Calculated properties

| Compound | Space group | Theory | Result |
|---|---|---|---|
| orthorhombic Ag$_3$AlGe$_2$ | Cmmm | DFT-r2SCAN | mass density 7.24 g/cc; energy above the convex hull of competing phases 42 meV atom⁻¹; cohesive energy per atom 3.33 eV/atom; DOS at E$_F$ 0.21 per eV per atom |
| CuZn9O10 | P1 | r2SCAN+U+rVV10 | mass density 5.77 g/cc; energy above the convex hull of competing phases 38 meV atom⁻¹ |
| Ga1 Ge1 Mn3 Y1 | P$\bar{6}$m2 | DFT-r2SCAN | mass density 6.20 g/cc; cohesive energy per atom 3.78 eV/atom; DOS at E$_F$ 0.479 per eV per atom |
| trigonal PtSiO$_4$ | P$\bar{3}$1m | DFT-r2SCAN | mass density 5.54 g/cc; energy above the convex hull of competing phases 54 meV atom⁻¹; cohesive energy per atom 5.39 eV/atom |
| tetragonal V$_2$MoO$_7$ | P4mm | r2SCAN+U+rVV10 | mass density 4.06 g/cc; energy above the convex hull of competing phases 137 meV atom⁻¹ |
| Hf2ZrN4 | C2/m | DFT-r2SCAN | mass density 8.99 g/cc; cohesive energy per atom 7.21 eV/atom |
| NaSr2Ni2O6 | C2/c | r2SCAN+U | mass density 5.11 g/cc; energy above the convex hull of competing phases 57 meV atom⁻¹ |
| Y2MnBBi | Cmmm | r2SCAN+rVV10 | mass density 6.90 g/cc; energy above the convex hull of competing phases 99 meV atom⁻¹; cohesive energy per atom 4.79 eV/atom; DOS at E$_F$ 0.44 per eV per atom |